HSE06 at r2SCAN's lattice gives P on Si's site next to S on O's site in α-quartz SiO2 [P3221] (charge -1, C1 symmetry, local vibrational mode: the highest of 2 found about its light atoms, mostly of atoms other than the defect's P, in a phonon gap) (remark: its lab check passed, but had no case like this; further local modes may be missing) a harmonic vibrational frequency of 990 cm^-1.

DFT-PBEsol gives the band of the Ge-H stretch of GeH3 bonded to Ge (one mode per cell) at the reacting site before the step GeH3* → GeH* + H2(g) (at two bonded surface atoms (Ge-GeH3 and Ge-H)) on otherwise hydrogen-terminated Si(110) surface (supercell cross-section 1.3 nm²) a harmonic frequency of 2101 cm^-1.